When RbCl (Pm-3m, no. 221) is calculated with HSE06, the calculated least direct gap is 6.59 eV. In experiments on RbCl (NaCl type, Fm-3m), the band gap is 8.2 eV.
We ran r2SCAN on Hf3HgB4 (P-6m2) and found that its volume is 12.8 Å³/atom.